{"compound": "Si", "space_group": "Fd-3m", "system": "cleavage through a sheet of Ge on Si sites in the (111) plane, 1.95 Ge per nm² or 1 per 4 primitive cells of the plane, neutral cell, cut between atomic planes 2.36 Å apart", "method": "HSE06 on r2SCAN geometries", "remark": "not checked against measurements; may depend on the slab's thickness; less certain, as the guest may lift the face's reconstruction", "change in the relaxed work of separation per Ge atom (its segregation energy from the crystal to the new surface, negative if it embrittles) [eV]": -0.24, "relative change in the relaxed work of separation (from the pure crystal's) [%]": -2.4, "relaxed work of separation (both faces together) [J/m²]": 2.98}
{"compound": "polar orthorhombic (Pca21) ZrO2 with Al on 6.25% of the cation sites and compensating vacancies on 1.56% of the O sites", "system": "stress-free, one quasi-random Zr30Al2O63 cell, single domain, axis 1 the long one and 3 along the polarization as counted from fluorite", "method": "HSE06 hybrid DFT", "remark": "not checked against measurements", "piezoelectric constant e31 [C/m²]": -1.25, "piezoelectric constant e32 [C/m²]": -1.64, "piezoelectric constant e15 [C/m²]": -0.18, "piezoelectric constant e24 [C/m²]": 0.97}
{"compound": "surface decomposition of SiH₂Cl* to SiHCl* + H* on the Si termination of tetragonal-phase MoSi₂(112)", "method": "harmonic transition-state theory on rev-vdW-DF2", "remark": "this method missed its lab check on barriers; no saddle, as the path falls straight to the products", "log10 of the forward rate constant in s⁻¹ (200 °C)": 7.8, "log10 of the forward rate constant in s⁻¹ (300 °C)": 8.5, "log10 of the forward rate constant in s⁻¹ (400 °C)": 9.0, "log10 of the backward rate constant in s⁻¹ (300 °C, per site at unit coverages)": 6.0}
{"compound": "stepwise complex formation [RhCl₄(H₂O)₂]⁻ + Cl⁻ ⇌ [RhCl₅(H₂O)]²⁻ + H₂O in water", "method": "r2SCAN-D4/SMD//B3LYP-D4 with no outer waters", "remark": "the same calculation in ωB97M-V/SMD missed its lab check; the method's mean absolute error on like measurements is 8.8 log units", "log10 of the binding constant at 25 °C": 3.2}
{"compound": "gas-phase reaction TiCp2(OiPr)2 → TiCp2(OH)(OiPr) + propene", "method": "ωB97M-V//PBE0-D3(BJ)", "remark": "not checked against measurements", "reaction enthalpy at 298 K [kJ/mol]": 67.2, "Gibbs energy of reaction at 298 K and 1 bar [kJ/mol]": 9, "Gibbs energy of reaction at 500 K and 1 bar [kJ/mol]": -32, "Gibbs energy of reaction at 700 K and 1 bar [kJ/mol]": -73}
{"compound": "gaseous YCl2(NCO)", "system": "name: dichloro(isocyanato)yttrium", "method": "ωB97X-D3(BJ)", "zero-point energy [eV]": 0.409, "lowest harmonic wavenumber [cm-1]": 22, "highest harmonic wavenumber [cm-1]": 2320}
{"compound": "W(110) with a terrace Cl coverage of 5.3 nm⁻²", "system": "etch step *WOCl3 + *Cl → WOCl4(g) (the W is an adatom, and takes Cl from the terrace), 1.13 nm² cell", "method": "r2SCAN+rVV10", "remark": "not checked against measurements", "reaction energy (to the separated products) [eV]": 5.37, "reaction energy (to the adsorbed products, before desorption) [eV]": 0.72, "desorption energy of the gaseous product [eV]": 4.66}
{"compound": "RuO₄ adsorbed at the fluorinated (0001) face of α-Al₂O₃, 15.3 bridging F per square nanometre", "system": "coverage 0.73 per nm², intact", "method": "r2SCAN+rVV10", "net Bader charge on the adsorbate [e]": 0.01, "vacuum level shift on adsorption [eV]": 0.01}
{"compound": "the reaction MoOF4(g) + 2 Al(CH3)3(g) → Mo(s) + 2 Al(CH3)F2(g) + CO(g) + 3 CH4(g)", "method": "CCSD(T) with measured sublimation enthalpies", "reaction enthalpy at 298 K [eV]": -6.35}
{"compound": "TiN(100) (clean surface)", "system": "surface Ti atom (bonded to 5 N, and to N of the adsorbate; 0.1 Å below the adsorbate-free surface's top heavy atom; one of 2 alike) beside intact adsorbed SiMe2(NMe2)2, coverage 0.86 per nm²", "method": "RPBE ΔSCF on r2SCAN+rVV10 geometries", "remark": "its lab check passed, but had no case like this; the hole is probably overscreened in this small cell", "core-level Ti 2p3/2 binding-energy shift (relative to the substrate's own line) [eV]": 0.12}
{"compound": "N₂O on clean amorphous InGaZnO₄", "system": "coverage 0.86 per nm², intact", "method": "r2SCAN+rVV10", "remark": "one small patch, and a learned potential made the glass", "shortest bond from adsorbate N to surface Zn [Å]": 2.17, "largest change in N-O bond length on adsorption [Å]": -0.018, "largest change in N-N bond length on adsorption [Å]": 0.003}
{"compound": "gaseous BH2⁻", "system": "triplet, anion of: boron dihydride", "method": "PBE0-D3(BJ)//ωB97X-D3(BJ)", "remark": "a ground state's spin is unsure", "electronic energy of the singlet relative to the triplet [eV]": 0.16}